DFT results

Compound; System; Method; Remark; Result
HCO(ads) → CO(ads) + H(ads) on RuAl(110) with mixed Al/Ru termination; -; rev-vdW-DF2; not checked against measurements; reaction energy E_rxn, non-interacting separate adsorbates -0.87 eV
sinoite (Si2N2O); substitutional F impurity at the O site paired with a substitutional Al impurity at the Si site, charge 0, atom: F with 1 Si at 1.70 Å and 1 Al at 1.83 Å, part of the defect; DFT (r2SCAN); -; ground-state q_Bader(F) -0.91 e
polar orthorhombic Pca21 phase of ZrO2 codoped with nitrogen on 3.12% and chlorine on 3.12% of the anion sites; tetragonal-phase-mediated homogeneous ferroelectric switching, Zr32O60N2Cl2 supercell, zero external stress; r²SCAN+rVV10; -; "average anion displacement relative to the cations 0.596 angstrom; effective charge of an anion over its travel -1.86 e"
Si2H6(ads) → SiH3SiH2(ads) + H(ads) on TiSi2(111) (C54 phase, Si termination, I precoverage 5.9 nm⁻²); 1.36 nm² surface supercell; rev-vdW-DF2; "this method missed its lab check on clean surfaces' barriers; the surface itself rearranges; the layer rearranges into a higher form than its reference, and a lower one may exist; the layer has a lower arrangement that the search missed"; reverse activation barrier from the separately adsorbed products 0.84 eV